According to r2SCAN+D3(BJ)-ATM, a neutral vacancy on the lanthanum sublattice (V_{La}) in AgPd2La3 (R-3c) (24-atom cell, chemical potentials of the pure elements) has an E_form of 2.6 eV.
According to r2SCAN+D3(BJ), a neutral vacancy on the oxygen sublattice (V_{O}) (site 5 of 8) in ordered Sn0.75Ge0.25O2 (Cm) (36-atom cell, chemical potentials of the pure elements) has an E_form of 4.2 eV.
At the r2SCAN+D3(BJ) level, neutral antisite sodium on the potassium sublattice (Na_{K}) in Ag3Na2KP2 (R-3m) (32-atom cell, chemical potentials of the pure elements) (remark: doubtful: it includes the strain energy of another functional's geometry) shows an E_form of 0.6 eV.
At the HSE06 level, a neutral vacancy on the platinum sublattice (V_{Pt}) (12-fold site) in Pt3LaB (Pm) (30-atom cell, chemical potentials of the pure elements) (remark: doubtful: it includes the strain energy of another functional's geometry) shows an E_form of 2.6 eV.